Simulation summary

crystal; system; functional; result
diamond cubic Si; vacancy neighboring a substitutional boron dopant, C3v-symmetric defect, net charge +1; PBEsol at r²SCAN's lattice; mean distance from B to 3 Si neighbours (for the defect's B, 64-site cell, one k-point) 2.034 Å
4H-SiC; silicon antisite on the carbon site neighboring a boron-on-carbon substitution, 4H structure, charge state +1, defect point group C1; r2SCAN; "mean distance from B to 3 Si neighbours (for the defect's B) 1.938 Å; net spin moment 0 μB"